DFT results

Compound & Symmetry & Case & Method & Volume [Å³ per atom] \\
\hline
orthorhombic Nb$_3$WO$_8$ & Cmmm, #65 & - & PBEsol & 11 \\
orthorhombic SrPbGeO$_4$ & P2$_1$2$_1$2$_1$, #19 & +2.25% biaxial strain parallel to (010) & PET-MAD-S 1.6 (machine-learned potential) & 16 \\